We ran transition-state theory on r2SCAN+rVV10 (no better than guessing on published processes) on the initial uptake of bis(cyclopentadienyl)ruthenium after the inhibitor aniline (100 Pa; a full layer wherever it stays) on adsorbate-free Ru(0001) against model SiOCH (methylated a-SiO2, 2.8 Si-bound CH3 and 1.4 OH per square nanometre) (precursor at 10 Pa) (remark: this method missed its lab check on sticking probabilities; first steps on ideal surfaces, not a film's selectivity; one patch of a glass that a learned potential made; the slab may have a lower form; this approach missed its lab check on selectivity; uptake on Ru(0001) may be too high; uptake on SiOCH is rough) and found that its log10 of the uptake rate on Ru(0001) over that on SiOCH (150 °C) is 23.9, its log10 of the uptake rate on Ru(0001) over that on SiOCH (250 °C) is 19.2 and its log10 of the uptake rate on Ru(0001) over that on SiOCH (350 °C) is 16.0.